Crystal	Case	Functional	Remark	C_Q (e²qQ/h) of ¹¹⁵In [MHz]	Electric field gradient asymmetry parameter
amorphous InGaZnO4 of low density (4.75 g/cm³)	In atom (bonded to 5 O at 2.00 to 2.25 Å), defect-free, quenched sample 5	DFT (r2SCAN)	such values missed their lab check, which had only other elements; a learned potential made the glass; the sign means little, as η is near 1	-211	0.96